Simulation summary

| Compound | Space group | Case | Method | Remark | (+1/-1) charge transition level above the VBM at -1.5% hydrostatic volume change [eV] | (+1/-1) charge transition level above the VBM at +1.5% hydrostatic volume change [eV] | (+1/-1) charge transition level above the VBM at -2% biaxial strain in the (001) plane [eV] | (+1/-1) charge transition level above the VBM at -1% strain under uniaxial stress along [100] [eV] | (+1/-1) charge transition level above the VBM at +1% strain under uniaxial stress along [100] [eV] |
|---|---|---|---|---|---|---|---|---|---|
| HfZrO4 | Pc | C on O's site next to Y on Hf's site, an ordered alloy, in its lowest form at each charge | DFT-HSE06 | its two charges lie on unlike sites or axes; not checked against measurements | 3.287 | 3.297 | 3.128 | 3.303 | 3.277 |